compound & symmetry & system & method & remark & result \\
\hline
otherwise H-covered Si(001)-2×1 & - & band of the antisymmetric deformation of SiH3 bonded to Ge (mixed with the antisymmetric deformation of SiH3 bonded to Si; 2 modes per cell) at the reacting site after the step Si2H6(g) → SiH3* + SiH3* (at neighbouring atoms of two dimers in one row (bare Si and bare Ge)), 2.4 nm² cell & rev-vdW-DF2 & the product may have lower forms & harmonic vibrational frequency (intensity-weighted average) 901 cm-1 \\
corundum (Al2O3) & - & hydrogen–germanium defect pair (H_i–Ge_Al), charge -1, C3 symmetry, local vibrational mode: the highest of 2, mainly a stretch of Ge-H & RPBE at r2SCAN's lattice & rough, as the stretch pulls hard on its neighbours & harmonic wavenumber 2433 cm-1 \\
gaseous BBrI⁻ & - & singlet, anion of: bromoiodoboron & ωB97X-D3(BJ) & - & harmonic wavenumber of normal mode 1 of 3 in order of increasing frequency 117 cm-1; harmonic wavenumber of normal mode 2 of 3 in order of increasing frequency 361 cm-1; harmonic wavenumber of normal mode 3 of 3 in order of increasing frequency 471 cm-1 \\
β-Si3N4(0001) with 6.0 NH2/nm² and 6.0 NH/nm² & - & gain peak (mostly the antisymmetric deformation of CH3 bonded to N) in the infrared difference spectrum (after less before, reacting groups only, field normal to the surface, 20 cm-1 line width) of the step N-H* + Hf(NMe2)4 → N-Hf(NMe2)3* + HNMe2, 1.5 nm² surface cell & r2SCAN+rVV10 & such values missed their lab check in r2SCAN+rVV10; the product may have lower forms & harmonic wavenumber 1499 cm-1 \\
bixbyite In2O3 & Ia-3 & C on O's site next to Zn on In's site, charge +3, C1 symmetry, local vibrational mode: the 2nd highest of 3 & PBEsol at r2SCAN's lattice & its lab check passed, but had no case like this & harmonic wavenumber 1253 cm-1 \\
hydroxylated monoclinic HfO2(-111) with terminal and bridging OH densities of 2.3 and 2.3 nm⁻² respectively & - & band of the Hf-O stretch of OH bonded to Hf (mixed with the motion of the slab's own bonds; one mode per cell) at the reacting site before the step O-H* + HfBr4 → O-HfBr3* + HBr, 1.3 nm² surface cell & rev-vdW-DF2 & such values missed their lab check in r2SCAN+rVV10; less sure, as it couples to atoms that were held & harmonic wavenumber 519 cm-1 \\
baddeleyite (ZrO2) & - & silicon–nitrogen defect pair (Si_Zr–N_O), charge +3, at a 3-fold site of O, C1 symmetry, local vibrational mode: the only one & HSE06 at r2SCAN's lattice & its lab check passed, but had no case like this & harmonic wavenumber 1066 cm-1 \\
3C-SiC & F-43m & carbon-on-silicon antisite (C_Si), 3C polytype, charge 0, Td symmetry, local vibrational mode: the 2nd highest of 2, 3-fold degenerate, in a phonon gap & r2SCAN meta-GGA & its lab check passed, but had no case like this & harmonic wavenumber 685 cm-1; vibrational frequency in the harmonic approximation with the defect's C labelled as ¹³C rather than ¹²C 681 cm-1 \\
β-Ga2O3 & - & calcium–carbon defect pair (Ca_Ga–C_O), charge 0, at a 6-fold site of Ga and a 3-fold site of O, C1 symmetry, local vibrational mode: the only one, mainly a stretch of O-C & RPBE at r2SCAN's lattice & its lab check passed, but had no case like this & harmonic wavenumber 993 cm-1 \\
monoclinic InGaZnO4 & P2/m & hydrogen–zinc defect pair (H_i–Zn_Ga), Ga and Zn ordered in rows, charge 0, Cs symmetry, local vibrational mode: the 2nd highest of 3, a bend or wag of H across its bond to O & RPBE at r2SCAN's lattice & - & harmonic wavenumber 862 cm-1 \\
low quartz (SiO2) & - & hydrogen–sulfur defect pair (H_i–S_O), charge +1, C1 symmetry, local vibrational mode: the 2nd highest of 2, a bend or wag of H across its bond to S, in a phonon gap & PBEsol at r2SCAN's lattice & its lab check passed, but had no case like this; may lie within the host's longitudinal optical band & harmonic wavenumber 867 cm-1 \\
rutile GeO2 & P4_2/mnm & hydrogen interstitial (H_i), charge +1, Cs symmetry, local vibrational mode: the 2nd highest of 4, a bend or wag of H across its bond to O & PBEsol at r2SCAN's lattice & - & harmonic wavenumber 1249 cm-1 \\